Simulation summary

Calculations on AsCa<sub>3</sub>N (Pm-3m, #221) with DFT (r2SCAN) yield a formation energy from the elements of -1.3 eV per atom. With DFT (r2SCAN), we obtain for TaVW (I4mm) a B<sub>0</sub> of 231 GPa. With DFT (r2SCAN), we obtain for a (30-1)-oriented surface of PSb<sub>3</sub>Si<sub>2</sub>Zn<sub>2</sub> (C2, #5) a surface energy of 0.7 J m⁻². With DFT (r2SCAN), we obtain for SrGeO3 (Pm-3m) a shear modulus of elasticity of 136 GPa and an elastic modulus of 331 GPa.